First-principles data

CoPdAuAgSn4 (Cm)
functional: HSE06
density of electronic states g(E) within roughly 0.2 eV on either side of the Fermi level: 0.366 states/eV per atom

In2Bi3Sb (P-6m2), uniaxial [0001] strain of -1.5%
functional: GGA-PBEsol
remark: doubtful: the k-mesh, or the interpolation on it, may be too coarse
density of electronic states g(E) within roughly 0.2 eV on either side of the Fermi level: 0.525 states/eV per atom
E_strain: 1.890 meV atom⁻¹
uniaxial stress σ (positive in tension): -1.457 GPa

WCoSi (F-43m)
functional: LDA
density of electronic states g(E) within roughly 0.2 eV on either side of the Fermi level: 1.358 states/eV per atom
average band velocity magnitude at E_F: 2.294 10⁵ m/s

BaSrMnZn2As2O2 (I4mm), +1% biaxial strain in the (001) plane, other dimensions held
functional: GGA-PBEsol
density of electronic states g(E) within roughly 0.2 eV on either side of the Fermi level: 0.341 states/eV per atom
spin polarization near E_F: -73.00 %
maximum spin magnetic moment on a single atom: 4.033 μ_B
E_strain: 1.860 meV atom⁻¹
direction-averaged in-plane stress σ_ip (positive for tension): 1.663 GPa

Pd4Cu3Sn2 (C2/m)
functional: TASK
density of electronic states g(E) within roughly 0.2 eV on either side of the Fermi level: 0.248 states/eV per atom

elpasolite Rb2NaNiF6
functional: TASK
density of electronic states g(E) within roughly 0.2 eV on either side of the Fermi level: 0.510 states/eV per atom
spin polarization near E_F: 100 %
maximum spin magnetic moment on a single atom: 0.944 μ_B

molybdenum mononitride (Pnma), uniaxial ε_[001] = -2.4%, ε_⊥ = 0
functional: AM05
density of electronic states g(E) within roughly 0.2 eV on either side of the Fermi level: 0.394 states/eV per atom

Sc4Bi2SeS (I-4m2)
functional: r2SCAN+D3(BJ)
density of electronic states g(E) within roughly 0.2 eV on either side of the Fermi level: 0.503 states/eV per atom

V3Pb (Cmcm)
functional: HSE06
density of electronic states g(E) within roughly 0.2 eV on either side of the Fermi level: 0.486 states/eV per atom
G_Hill: 62.07 GPa
aggregate Young's modulus Y (VRH): 160.8 GPa
ν (Hill average): 0.295
speed of sound (longitudinal, polycrystalline): 4.748 km s⁻¹
transverse acoustic velocity v_T in polycrystalline form: 2.558 km s⁻¹

Nb6FeRh (Pm-3)
functional: LDA
density of electronic states g(E) within roughly 0.2 eV on either side of the Fermi level: 0.773 states/eV per atom

RhCo3Al4 (P4/mmm), uniaxial [001] strain of +1.5%
functional: r²SCAN
density of electronic states g(E) within roughly 0.2 eV on either side of the Fermi level: 0.460 states/eV per atom
E_strain: 2.102 meV atom⁻¹
uniaxial stress σ (positive in tension): 3.909 GPa

Sr4In3Al (Pmm2), +1.2% shear strain between [100] and [001]
functional: BEEF-vdW
density of electronic states g(E) within roughly 0.2 eV on either side of the Fermi level: 0.578 states/eV per atom
E_strain: 0.153 meV atom⁻¹
shear stress τ: 0.113 GPa